rutile germania, Pb-for-Ge substitution (Pb_Ge), 6.25% Pb-doped
functional: DD-r2SCANH+SOC
calculated largest spacing between adjacent energy levels near the Fermi level: 4.628 eV
calculated electronic gap between occupied and empty levels: 4.628 eV
experimental value: undoped GeO2 (rutile, P42/mnm): optical gap = 5.35 eV (direct-allowed transition)

Ti4Zr2C5 (R-3m), neutral C vacancy (5-fold site), 33-atom cell, from the pure elements
functional: HSE06
remark: doubtful: it includes the strain energy of another functional's geometry
formation energy E_f: 2.59 eV

HfInSe2 (R3m), (11-20) surface, 7.2 Å film
functional: LDA
density of electronic states g(E) within roughly 0.2 eV on either side of the Fermi level: 0.483 states/eV per atom

Ta5Nb6Pd (Immm), neutral Ta vacancy (site 2 of 3), 24-atom cell, from the pure elements
functional: HSE06
remark: doubtful: it includes the strain energy of another functional's geometry
formation energy E_f: 2.52 eV

Ga3N2P (#44), Te-for-P substitution (Te_P), 1/5 substitution
functional: HSE06
remark: doubtful: it includes the strain energy of another functional's geometry
energy of substitution: 2.52 eV

W3Ta5 (#123)
functional: optB88-vdW
density of electronic states g(E) within roughly 0.2 eV on either side of the Fermi level: 0.886 states/eV per atom

SnPbCs2GeTe4 (#8)
functional: r2SCAN
enthalpy of formation: -0.66 eV per atom

RuScK2O6 (#225)
functional: PBEsol+DMFT
maximum dynamically screened moment of a d shell in the paramagnetic state: 0.352 μ_B
largest instantaneous d-shell magnetic moment: 1.733 μ_B

In3PdRh2Y3 (#189), (10-10) face, 12.9 Å slab
functional: rev-vdW-DF2
remark: doubtful: it includes the strain energy of another functional's geometry
surface formation energy: 1.43 J/m²

NbCuTe2 (P21/m), (010) surface, 3.8 Å film
functional: r2SCAN
E_vac − E_VBM: 4.46 eV

Al3AuRu2 (#123), (110) face, 4.3 Å slab
functional: r2SCAN+SOC
remark: doubtful: it includes the strain energy of another functional's geometry
surface formation energy: 1.94 J/m²

rutile vanadium dioxide (#136), (101) face, 7.2 Å slab
functional: PBEsol
vacuum work function: 4.83 eV
experimental value: VO2 (P21/c): work function = 4.81 eV

Sc2MgB6, (10-10) film, approximately 14 Å in thickness, {11-20}-oriented with respect to the parent hexagonal axes
functional: optB88-vdW
density of electronic states g(E) within roughly 0.2 eV on either side of the Fermi level: 0.229 states/eV per atom

In5NP4 (I-4), neutral In vacancy (next to 1 N), 30-atom cell, from the pure elements
functional: N12
remark: doubtful: it includes the strain energy of another functional's geometry
formation energy E_f: 3.36 eV

W2TaZrC4 (#11), (010) face, 4.7 Å slab
functional: HSE06
calculated band gap E_g: 0.00 eV

CaSrGe (#216), (110) face, 7.8 Å slab
functional: HSE06
electron affinity χ: 3.14 eV

Cr2W3 (#123), (110) face, 8.6 Å slab
functional: r2SCAN+rVV10
remark: doubtful: it includes the strain energy of another functional's geometry
surface formation energy: 3.85 J/m²

barium hexafluorotitanate (BaTiF6) (#166), (11-20) face, 3.7 Å slab
functional: vdW-DF3-opt2
remark: doubtful: it includes the strain energy of another functional's geometry
surface formation energy: 0.38 J/m²

Sb12P2Se14Te7 (#1), near pair
functional: MACE-MPA-0 (machine-learned potential)
remark: doubtful: it includes the strain energy of another functional's geometry
pair binding energy (negative = bound): 0.031 eV

Cu3MgBa2As4 (#115), neutral As monovacancy (V_As) (site 3 of 3), supercell of 30 atoms
functional: HSE03
density of electronic states g(E) within roughly 0.4 eV on either side of the Fermi level: 0.111 states/eV per atom

Nb4GeC2Sb (P-6m2), neutral Sb interstitial, 32-atom cell, from the pure elements
functional: HSE06
remark: doubtful: it includes the strain energy of another functional's geometry
formation energy E_f: 3.70 eV

ZnPd2Ti (#139)
functional: r2SCAN
lattice parameter a: 3.954 Å
unit-cell edge length c: 7.436 Å

Ru3Sc3BP2 (#189), (10-10) face, 16.9 Å slab
functional: r2SCAN
average nearest-neighbor distance: 2.441 Å
film thickness t from the outermost nuclear positions: 15.60 Å
minimum interatomic distance: 2.273 Å

GdGaO3 (C2/m)
functional: ωB97X
maximum local spin moment: 6.829 μ_B

Nb3TeCl7 (#164), sheet, 2L
functional: HISS
E_vac − E_VBM: 6.04 eV

antifluorite dimagnesium carbide, Ge-for-Mg substitution (Ge_Mg), 1/32 substitution
functional: HISS
calculated electronic gap between occupied and empty levels: 0.000 eV

SnAgNaBeSe4 (#82)
functional: PBEsol
B_0: 47 GPa

RbFr2Sb (#194)
functional: PBEsol
enthalpy of formation: -0.35 eV per atom

A15 V3Sb (Pm-3n), Pb substituting for Sb, 1 in 8
functional: r2SCAN
density of electronic states g(E) within roughly 0.4 eV on either side of the Fermi level: 0.781 states/eV per atom

MoY6O12 (#148)
functional: PBEsol
B_0: 154 GPa

CuYSi (#194), (11-20) face, 6.1 Å slab
functional: PBEsol
calculated band gap E_g: 0.00 eV

TaZr2Se6 (#148)
functional: LDA
remark: doubtful: it includes the strain energy of another functional's geometry
enthalpy of formation: -1.15 eV per atom